With PET-MAD-S 1.6 (machine-learned potential), we obtain for K2CdSnS4 (potassium cadmium tin sulfide) (space group I-42m) a G_Hill of 15.31 GPa, a VRH-averaged elastic modulus E of 38.64 GPa, a stiffness matrix element C11 of 47.57 GPa, a stiffness matrix element C12 of 11.07 GPa, a stiffness matrix element C13 of 11.21 GPa and a stiffness matrix element C33 of 91.33 GPa.
Calculations on the Ca-Zn-Ga compound Ca3Zn2Ga (space group P4/mmm) with optB88-vdW+U+SOC yield a N(E) within ~0.4 eV of EF of 0.592 states/eV per atom.